| formula | space group | case | functional | remark | result |
|---|---|---|---|---|---|
| LaTl5S4 | P-1 | neutral Li interstitial, 30-atom cell, from the pure elements | r²SCAN | - | defect formation energy -0.55 eV |
| Heusler Co₂MnGa | Fm-3m, No. 225 | cadmium substituting for manganese, 1 in every 8 substituted | r²SCAN | - | lattice constant a 5.724 Å; mean distance from the doped site to its 8 nearest neighbours 2.516 Å; change in volume per atom 2.490 % |
| lanthanum diarsenide (0 1 0) | P2₁/c, No. 14 | 13.7 Å thick film | r²SCAN+SOC | doubtful: it includes the strain energy of another functional's geometry | surface energy 0.79 J/m² |
| Zr₃Ir₂RhGa₃ (10-10) | P-62m, No. 189 | 18.6 Å thick film | r²SCAN+SOC | doubtful: it includes the strain energy of another functional's geometry | surface energy 2.21 J/m² |
| YScRhPt (1 1 0) | P4mm, No. 99 | 4.7 Å thick film | HSE12s | - | work function 3.29 eV |
| ordered Sn₀.₅Ge₀.₀₆₂₅Si₀.₄₃₇₅ | P-4, No. 81 | arsenic substituting for tin (site 2 of 4), 1 in every 16 substituted | HSE06 | doubtful | substitution energy 0.37 eV |
| D022 tantalum trialuminide | I4/mmm, No. 139 | vanadium substituting for tantalum, 1 in every 9 substituted | r²SCAN | - | density of states within about 0.4 eV of the Fermi level 0.172 states/eV per atom |
| TaTi₂Fe₃As₃ | Amm2, No. 38 | - | PET-OMat-S (machine-learned potential) | - | shear modulus (Hill average) 67.01 GPa; Young's modulus (Hill average) 176.8 GPa; highest zone-centre vibration of the computed cell 305.3 cm⁻¹; energy of mixing from TiFeAs and TaFeAs in the P-62m structure -6.532 meV/atom; Poisson's ratio (Hill average) 0.320; longitudinal speed of sound in a polycrystal 5.306 km/s |
| VMo₄ | R-3m, No. 166 | niobium substituting for vanadium, 1 in every 7 substituted | r²SCAN | - | density of states within about 0.4 eV of the Fermi level 0.524 states/eV per atom |
| Nb3S4 | P63/m | Al substituting for Nb, 1 in 12 | OFR2 | doubtful: it includes the strain energy of another functional's geometry | substitution energy 1.29 eV |
| silver fluoride | P6₃/mmc, No. 194 | neutral silver vacancy, F-rich limit, 36-atom supercell | HSE06 | doubtful: it includes the strain energy of another functional's geometry | defect formation energy -0.36 eV |
| CV₂ | P-3m1, No. 164 | bismuth substituting for vanadium, with 8.33% bismuth | mBEEF | - | density of states within about 0.4 eV of the Fermi level 0.526 states/eV per atom |